First-principles data

## cubic ruthenium diselenide
hybrid DFT (HSE06) results
theoretical band gap E_g: 1.29 eV
experiment: band gap = 0.9 eV

## Ca₂Y₂AgAuTe₆ in Amm2, #38, +2% equibiaxial strain in (001), other strain components zero
DFT (r2SCAN) results
theoretical band gap E_g: 1.08 eV